{"formula": "Rh5 cluster on freestanding monolayer MoS2 with one in 16 top S atoms missing", "case": "adsorbed without reacting with the surface", "xc": "DFT-PBEsol", "remark": "the same calculation in r2SCAN+rVV10 missed its lab check", "energy of the heaped or upright form less the flat-lying form [eV]": 0.16}
{"formula": "a 6-atom Au cluster on hydroxylated α-Al2O3(0001), with 15.3 bridging OH per nm²", "case": "unreacted with the surface", "xc": "rev-vdW-DF2", "remark": "the same calculation in r2SCAN+rVV10 missed its lab check; a larger cell may hold a lower, longer shape; the flat form isn't level", "energy of the heaped or upright form less the flat-lying form [eV]": 0.03}
{"formula": "Ag_5 cluster on TiN(111) with F at 100% of the next-layer N sites", "case": "adsorbed without reacting with the surface", "xc": "r2SCAN+rVV10", "remark": "this method missed its lab check; a larger cell may hold a lower, longer shape; an idealized termination", "energy of the heaped or upright form less the flat-lying form [eV]": 0.10}
{"formula": "a 6-atom Ag cluster on bare Si(100), with buckled dimers (p(2×2))", "case": "unreacted with the surface", "xc": "rev-vdW-DF2", "remark": "the same calculation in r2SCAN+rVV10 missed its lab check", "energy of the heaped or upright form less the flat-lying form [eV]": 0.70}